DFT results

crystal	space group	theory	result
Rb2BaMgBi2	No. 26	r2SCAN+rVV10	avg. Bader charge (Rb) 0.69 e; avg. Bader charge (Ba) 1.24 e; avg. Bader charge (Mg) 1.38 e; avg. Bader charge (Bi) -2.00 e
Ba3Rh2MoO9	No. 194	DFT-r2SCAN	avg. Bader charge (Ba) 1.62 e; avg. Bader charge (Rh) 1.36 e; avg. Bader charge (Mo) 2.75 e; avg. Bader charge (O) -1.15 e
Ti4V9Al11	No. 65	DFT-r2SCAN	avg. Bader charge (Ti) 0.69 e; avg. Bader charge (V) 0.19 e; avg. Bader charge (Al) -0.41 e
La2RhPtSi4	Amm2	DFT-r2SCAN	avg. Bader charge (La) 1.48 e; avg. Bader charge (Rh) -0.79 e; avg. Bader charge (Pt) -1.39 e; avg. Bader charge (Si) -0.20 e